First-principles data

BaO8V4 (space group C2/m) / HSE06 (on a learned potential's structures, which DFT didn't relax again where its forces were small, with any size correction from that potential's own relaxations, and in HSE06's lattice) / E_m (Cu_i, lowest-barrier path, HSE06) 0.908 eV
Ba4Nb2O9 (space group P6_3/m) / HSE06 (on a learned potential's structures, which DFT didn't relax again where its forces were small, with any size correction from that potential's own relaxations, and in HSE06's lattice) / E_m (Cu_i, lowest-barrier path, HSE06) 1.525 eV
CaGeN (space group P4/nmm) / a search for hops corrected in HSE06 (with a learned potential, which alone relaxed some or all structures) / E_m (Cu_i, lowest-barrier path, HSE06) 1.412 eV
In3AlO6 (space group R-3) / a search for hops corrected in HSE06 (with a learned potential, which alone relaxed some or all structures) / E_m (Cu_i, lowest-barrier path, HSE06) 0.738 eV
Ho6NpO12 (space group R-3) / a search for hops corrected in HSE06 (with a learned potential, which alone relaxed some or all structures) / E_m (Cu_i, lowest-barrier path, HSE06) 1.542 eV
olivine-type calcium orthogermanate, ion: Cu, by: interstitial, directions: 1 / HSE06 (on a learned potential's structures, which DFT didn't relax again where its forces were small, with any size correction from that potential's own relaxations, and in HSE06's lattice) / E_m (Cu_i, lowest-barrier path, HSE06) 0.306 eV
Ac6NpO12 (space group R-3) / a search for hops corrected in HSE06 (with a learned potential, which alone relaxed some or all structures) / E_m (Cu_i, lowest-barrier path, HSE06) 1.334 eV
GeO6SrTe (space group P312), ion: Cu, by: interstitial, directions: 1 / a search for hops corrected in HSE06 (with a learned potential, which alone relaxed some or all structures) (remark: here with no correction for the supercell's size) / E_m (Cu_i, lowest-barrier path, HSE06) 0.448 eV
N3ScY2 (space group P-3m1) / HSE06 (on a learned potential's structures, which DFT didn't relax again where its forces were small, with any size correction from that potential's own relaxations, and in HSE06's lattice) (remark: here with no correction for the supercell's size) / E_m (Cu_i, lowest-barrier path, HSE06) 0.273 eV
NiO18V11 (space group P1) / HSE06 (on a learned potential's structures, which DFT didn't relax again where its forces were small, with any size correction from that potential's own relaxations, and in HSE06's lattice) (remark: here with no correction for the supercell's size) / E_m (Cu_i, lowest-barrier path, HSE06) 2.171 eV
α-Zn2V2O7 (space group C2/c) / a search for hops corrected in HSE06 (with a learned potential, which alone relaxed some or all structures) / E_m (Cu_i, lowest-barrier path, HSE06) 0.219 eV
terbium stannate (Tb2Sn2O7) (space group Fd-3m) / a search for hops corrected in HSE06 (with a learned potential, which alone relaxed some or all structures) / E_m (Cu_i, lowest-barrier path, HSE06) 1.712 eV
Ga4O9Sr3 (space group P-1), ion: Cu, by: interstitial, directions: 1 / a search for hops corrected in HSE06 (with a learned potential, which alone relaxed some or all structures) / E_m (Cu_i, lowest-barrier path, HSE06) 1.182 eV
orthoferrite YFeO3 / a search for hops corrected in HSE06 (with a learned potential, which alone relaxed some or all structures) / E_m (Cu_i, lowest-barrier path, HSE06) 0.623 eV
MoO6Zr2 (space group P-1) / a search for hops corrected in HSE06 (with a learned potential, which alone relaxed some or all structures) / E_m (Cu_i, lowest-barrier path, HSE06) 0.534 eV
orthorhombic lanthanum dititanate (space group Cmc2_1) / a search for hops corrected in HSE06 (with a learned potential, which alone relaxed some or all structures) (remark: here with no correction for the supercell's size) / E_m (Cu_i, lowest-barrier path, HSE06) 0.509 eV
BaHfN2 (space group P4/nmm) / a search for hops corrected in HSE06 (with a learned potential, which alone relaxed some or all structures) / E_m (Cu_i, lowest-barrier path, HSE06) 1.282 eV
SrIn2O4 (space group Pnma), ion: Cu, by: interstitial, directions: 1 / a search for hops corrected in HSE06 (with a learned potential, which alone relaxed some or all structures) / E_m (Cu_i, lowest-barrier path, HSE06) 0.52 eV
cubic LaAlO3 (space group Pm-3m) / a search for hops corrected in HSE06 (with a learned potential, which alone relaxed some or all structures) (remark: here with no correction for the supercell's size) / E_m (Cu_i, lowest-barrier path, HSE06) 1.109 eV
Gd3FeO6 (space group Cmc21), ion: Cu, by: interstitial, directions: 1 / a search for hops corrected in HSE06 (with a learned potential, which alone relaxed some or all structures) / E_m (Cu_i, lowest-barrier path, HSE06) 0.5 eV
calcium tellurate (CaTeO4) (space group Pbcn) / a search for hops corrected in HSE06 (with a learned potential, which alone relaxed some or all structures) / E_m (Cu_i, lowest-barrier path, HSE06) 1.525 eV
clinopyroxene magnesium metagermanate (space group C2/c), ion: Cu, by: interstitial, directions: 1 / a search for hops corrected in HSE06 (with a learned potential, which alone relaxed some or all structures) / E_m (Cu_i, lowest-barrier path, HSE06) 1.23 eV
tetragonal perovskite strontium hafnate / a search for hops corrected in HSE06 (with a learned potential, which alone relaxed some or all structures) / E_m (Cu_i, lowest-barrier path, HSE06) 0.864 eV
dreyerite (bismuth orthovanadate) / HSE06 (on a learned potential's structures, which DFT didn't relax again where its forces were small, with any size correction from that potential's own relaxations, and in HSE06's lattice) / E_m (Cu_i, lowest-barrier path, HSE06) 0.036 eV